At the r2SCAN meta-GGA level, rhombohedral perovskite LaAlO$_{3}$ (+4.5% shear deformation between [0001] and [11$\bar{2}$0]) shows a computed VBM–CBM gap of 3.90 eV. As measured, unstrained LaAlO3 (perovskite, R-3c) has a band gap of 5.6 eV.
According to evGW0@r2SCAN, Mn$_{2}$Cl$_{2}$BrI (space group R3m) (uniaxial [0001] strain of +1%) has a computed VBM–CBM gap of 4.09 eV.